Cl$_6$MgZn$_2$ (space group Pmmn), ion: Mg, by: vacancy, directions: 1 by a learned potential (on structures that it relaxed and DFT didn't) -> Mg vacancy migration barrier along the lowest-energy path (machine-learning potential) 0.30 eV
MgSe (space group P6$_3$/mmc), ion: Mg, by: vacancy, directions: 1 by a learned potential (on structures that it relaxed and DFT didn't) -> Mg vacancy migration barrier along the lowest-energy path (machine-learning potential) 0.93 eV